[r²SCAN+rVV10] CsCuIn2Br8 (space group R-3, no. 148): In–Br nearest-neighbor distance = 2.53 Å, Cu–Br nearest-neighbor distance = 2.65 Å, Cs–Br nearest-neighbor distance = 3.91 Å
[r²SCAN+rVV10] La8IrSe4S3 (space group R-3m, no. 166): small-sphere absorption in water over the 400–700 nm range = 18 μm²/μm³, small-sphere absorption in water over the 700–1350 nm range = 16 μm²/μm³
[r2SCAN] TaIrAl2 (space group P4/mmm, no. 123): Al quadrupolar coupling constant C_Q (absolute value) = 4.39 MHz, highest ν_NQR(Al) = 1.32 MHz
[r2SCAN] Co3NiSb12 (space group R-3, no. 148): computed E_gap = 0.0 eV
[r2SCAN] Bi16O25 (space group I-42m): magnetic moment = 0.0 Bohr magnetons per atom
[r2SCAN] ScPt2In2 (space group Pmmn, no. 59): reflection dip wavelength λ_dip = 400 nm, R_min at the reflectivity dip = 40 %
[r2SCAN] KAu(NO3)4 (space group P21/c): B/G = 2.39, longitudinal wave speed c_L = 2.39 km s⁻¹, transverse sound velocity = 1.24 km s⁻¹, average sound velocity = 1.39 km s⁻¹, T_D = 169 K, minimal lattice thermal conductivity (k_min) = 0.46 W/m-K
[r²SCAN+U] AlTi2O4 (space group I-4, no. 82): average Bader volume of Al = 3.7 Å^3, average Bader volume of Ti = 8.7 Å^3, average Bader volume of O = 13.2 Å^3
[r2SCAN] HfZrAg4 (space group P4/mmm, no. 123): electric field gradient V_zz at Hf = 10.5 ×10²¹ V/m², (V_xx − V_yy)/V_zz at the Hf site = 0.00, Hf quadrupolar coupling constant C_Q (absolute value) = 855 MHz, highest ν_NQR(Hf) = 183 MHz, electric field gradient V_zz at Zr = 4.13 ×10²¹ V/m², (V_xx − V_yy)/V_zz at the Zr site = 0.00
[r²SCAN+rVV10 shifted to the HSE06 gap] Rb4Zr6CCl18 (space group C2/m): RI (long-wavelength limit) = 2.18, optical dielectric constant = 4.74, refractive index at 589 nm = 2.04, optical birefringence (λ → ∞) = 0.010, birefringence at 589 nm = 0.336, direct optical absorption onset E_onset at 1 μm⁻¹ = 1.90 eV
[r2SCAN] Th2SbN2 (space group I4/mmm, no. 139): CIELAB lightness = 52, a* (CIELAB colour) = 0.00, b* value = -15, chroma C* = 15
[r2SCAN] SrYAgSn (space group F-43m, no. 216): Sn 5p electron count per atom (filled states) = 3.6, centroid of the occupied Sn 5p PDOS (E_F = 0) = -2.21 eV
[r2SCAN] Sc3Rh2Al (space group P4/mmm, no. 123): density of states at the Fermi level = 0.44 per eV per atom
[r2SCAN] NaAcOsO6 (space group P312, no. 149): Ac 6d electron count per atom (filled states) = 0.9, centre of gravity of the occupied Ac 6d states with respect to the top of the valence band = -2.57 eV, Ac 5f electron count per atom (filled states) = 0.4, centre of gravity of the occupied Ac 5f states with respect to the top of the valence band = -1.92 eV, Os 5d electron count per atom (filled states) = 4.5, centre of gravity of the occupied Os 5d states with respect to the top of the valence band = -5.40 eV
[r²SCAN+U] VWO4 (space group Pbcn, no. 60): vanadium 3d density of states at the Fermi energy per eV per vanadium atom = 0.14, tungsten 5d density of states at the Fermi energy per eV per tungsten atom = 0.11, oxygen 2p density of states at the Fermi energy per eV per oxygen atom = 0.023
[r²SCAN+rVV10] SrLaPt (space group Pmmn, no. 59): C11 = 51.0 GPa, C12 = 26.0 GPa, C13 = 15.9 GPa, C22 = 80.7 GPa, C23 = 12.2 GPa, C33 = 24.4 GPa